DFT results

## NbVF₆ in I4/mmm, +2% biaxial strain parallel to (110)
PBEsol results
volume: 16.4 Å³/atom

## Sr5CaHg4 in P4/mmm
PET-OMat-S (machine-learned potential) results
volume: 35.6 Å³/atom

## TiGe in P213
PBEsol results
volume: 15.9 Å³/atom

## TiPt₂Al₅ in I4/mmm, uniaxially strained by +2.4% along [100]
EAM (force field) results
volume: 15.9 Å³/atom